DFT results

rVV10 predicts that C6H11NSe5 (space group P1) (at 4 GPa) has a mean electron mass of 1.07 electron masses.

DFT-LDA gives AgH2OCl (space group Pmma) a mean electron mass of 0.36 electron masses.

mBEEF gives Hf2PtNiSi2 (space group R3m) a mean electron mass of 1.22 electron masses.

r2SCAN meta-GGA predicts that monoclinic ScGa2AlN4 (space group Pm, no. 6) (at 4 gigapascals) has a mean electron mass of 0.29 electron masses.

rev-vdW-DF2 gives trigonal Ac2SiI2 (space group P-3m1, no. 164) (remark: doubtful: the gap is so narrow that the bands may be inverted) a mean electron mass of 0.28 electron masses.

r²SCAN+rVV10 gives Pb2CdO2I2 (space group C2/m) (remark: doubtful) a mean electron mass of 0.44 electron masses.

rVV10 gives C10H7F2N3O (space group P-1) (at 1.5 GPa) (remark: doubtful) a mean electron mass of 8.76 electron masses.

TM predicts that cubic ordered Zr0.75Ti0.25O2 (space group P-43m, no. 215) (at 2.5 gigapascals) (remark: doubtful) has a mean electron mass of 2.76 electron masses.

rev-vdW-DF2 predicts that monoclinic SbAs3Se6 (space group P21/m, no. 11) has a mean electron mass of 0.20 electron masses.

GGA-PBEsol predicts that orthorhombic ordered Ga0.625Al0.375Sb (space group Amm2, no. 38) has a mean electron mass of 0.03 electron masses.

r²SCAN+D3(BJ) gives orthorhombic GeH3Cl (space group Cmc21, no. 36) a mean electron mass of 0.56 electron masses.

r²SCAN+D3(BJ)-ATM predicts that trigonal SnPt2S3Se3 (space group P3m1, no. 156) ((0001) plane strained biaxially by -1.6%) has a mean electron mass of 0.50 electron masses.

GGA-PBEsol predicts that tetragonal Li2CP2 (space group I4/mmm, no. 139) (remark: doubtful) has a mean electron mass of 0.31 electron masses.

PBEsol+D3(BJ) gives triclinic SeS (space group P1, no. 1) ((001) plane strained biaxially by +3%) a mean electron mass of 0.87 electron masses.

HSE06+D3 predicts that monoclinic C18H10Cl2Sb2 (space group P21/c, no. 14) has a mean electron mass of 1.68 electron masses.

GAM predicts that monoclinic FePSe (space group P21/c, no. 14) (uniaxial [001] strain of -1.5%) has a mean electron mass of 2.07 electron masses.

r2SCAN meta-GGA gives Sr2ZrSnO6 (space group Fm-3m) a mean electron mass of 0.38 electron masses.

GGA-PBEsol gives corundum-type Mg4Ta2O9 ((11-20) plane strained biaxially by +2%) a mean electron mass of 1.27 electron masses.

MS-PBEl predicts that In3Se2S (space group P3m1) has a mean electron mass of 0.15 electron masses.

GGA-PBEsol gives GaB2NP2 (space group P3m1) a mean electron mass of 0.24 electron masses.

r²SCAN+D3(BJ) predicts that orthorhombic CS2 (space group Cmce, no. 64) (remark: doubtful) has a mean electron mass of 1.52 electron masses.

DFT-LDA gives In7GaSe4S4 (space group P3m1) a mean electron mass of 0.11 electron masses.

r2SCAN meta-GGA predicts that MgZn7O8 (space group P3m1) has a mean electron mass of 0.22 electron masses.

HSE06 hybrid DFT predicts that α-NiMoO4 (space group C2/m, no. 12) ((100) plane strained biaxially by +0.8%) (remark: doubtful) has a mean electron mass of 1.57 electron masses.